r²SCAN+rVV10 run on a-GeSe2, one NH3 molecule, bottleneck of one cell, d(center–nearest atom) = 2.15 Å in the unperturbed host, guest–host d_min = 2.62 Å for H···Se (remark: a learned potential made the glass; one of the path's saddles is unconfirmed, so the barrier may be too low; a lower path may be missing) finished: length of the jump through the saddle point = 3.6 Å, maximum host-atom displacement between the endpoints of the migration step = 1.1 Å, single-hop migration barrier from the shallower site (coarser settings) = 0.19 eV, ETS − E(deeper site) for that single hop at coarser settings = 0.70 eV
r²SCAN+rVV10 run on amorphous SiBCN with 8 at.% H (Si28B24N54C8H10 model), one Xe atom, at one cell's bottleneck, in a ring of 8 Si, 3 B and 11 N atoms, centred 1.71 Å from the nearest atom of the undisturbed glass, closest contact Xe to H 2.51 Å (remark: the glass is a bond-switching model) finished: length of the jump through the saddle point = 6.0 Å, maximum host-atom displacement between the endpoints of the migration step = 0.5 Å, single-hop migration barrier from the shallower site (coarser settings) = 3.46 eV, ETS − E(deeper site) for that single hop at coarser settings = 3.47 eV
r²SCAN+rVV10 run on low-density amorphous SiO2, one NO molecule, bottleneck of one cell, d(center–nearest atom) = 3.23 Å in the unperturbed host, guest–host d_min = 3.22 Å for N···O (remark: the glass is a bond-switching model; the search can miss sites where the gas takes an electron or reacts; the top is approximate, as no saddle converged) finished: length of the jump through the saddle point = 0.8 Å, maximum host-atom displacement between the endpoints of the migration step = 0.0 Å, single-hop migration barrier from the shallower site (coarser settings) = 0.05 eV, ETS − E(deeper site) for that single hop at coarser settings = 0.05 eV
r²SCAN+rVV10 run on a-TiSi2O6, one He atom, at one cell's bottleneck, in a ring of 3 Ti, 4 Si and 7 O atoms, centred 2.07 Å from the nearest atom of the undisturbed glass, closest contact He to O 2.25 Å (remark: a learned potential made the glass) finished: length of the jump through the saddle point = 4.4 Å, maximum host-atom displacement between the endpoints of the migration step = 0.0 Å, single-hop migration barrier from the shallower site (coarser settings) = 0.28 eV, ETS − E(deeper site) for that single hop at coarser settings = 0.29 eV
r²SCAN+rVV10 run on amorphous Na2Si2O5, one H2 molecule, at one cell's bottleneck, in a ring of 2 Na, 3 Si and 5 O atoms, centred 2 Å from the nearest atom of the undisturbed glass, closest contact H to O 2.15 Å (remark: a learned potential made the glass; a lower path may be missing) finished: length of the jump through the saddle point = 2.1 Å, maximum host-atom displacement between the endpoints of the migration step = 0.5 Å, single-hop migration barrier from the shallower site (coarser settings) = 0.08 eV, ETS − E(deeper site) for that single hop at coarser settings = 0.18 eV
r²SCAN+rVV10 run on amorphous Zr2Al2O7, one N2 molecule, at one cell's bottleneck, centred 1.51 Å from the nearest atom of the undisturbed glass, closest contact N to O 2.17 Å (remark: a learned potential made the glass; bonds of the glass change; for the intact gas, which may also react with the glass; the gas is partly an ion, which semilocal DFT favours; a lower path may be missing) finished: length of the jump through the saddle point = 0.7 Å, maximum host-atom displacement between the endpoints of the migration step = 1.7 Å, single-hop migration barrier from the shallower site (coarser settings) = 0.70 eV, ETS − E(deeper site) for that single hop at coarser settings = 0.94 eV
r²SCAN+rVV10 run on a-GeSe, one He atom, bottleneck of one cell, d(center–nearest atom) = 1.94 Å in the unperturbed host, guest–host d_min = 2.47 Å for He···Ge (remark: a learned potential made the glass) finished: length of the jump through the saddle point = 4.7 Å, maximum host-atom displacement between the endpoints of the migration step = 0.6 Å, single-hop migration barrier from the shallower site (coarser settings) = 0.40 eV, ETS − E(deeper site) for that single hop at coarser settings = 0.51 eV
r²SCAN+rVV10 run on a-SnO2, one H2 molecule, at one cell's bottleneck, in a ring of 4 Sn and 4 O atoms, centred 1.63 Å from the nearest atom of the undisturbed glass, closest contact H to O 1.95 Å (remark: a learned potential made the glass; for the intact gas, which may also react with the glass; a lower path may be missing) finished: length of the jump through the saddle point = 4.7 Å, maximum host-atom displacement between the endpoints of the migration step = 1.2 Å, single-hop migration barrier from the shallower site (coarser settings) = 0.74 eV, ETS − E(deeper site) for that single hop at coarser settings = 1.20 eV
r²SCAN+rVV10 run on a-SiOₓ (x = 1.5, Si44O66 model), one Ar atom, at one cell's bottleneck, in a ring of 6 Si and 6 O atoms, centred 1.95 Å from the nearest atom of the undisturbed glass, closest contact Ar to O 2.48 Å (remark: the glass is a bond-switching model) finished: length of the jump through the saddle point = 6.3 Å, maximum host-atom displacement between the endpoints of the migration step = 0.1 Å, single-hop migration barrier from the shallower site (coarser settings) = 2.29 eV, ETS − E(deeper site) for that single hop at coarser settings = 2.43 eV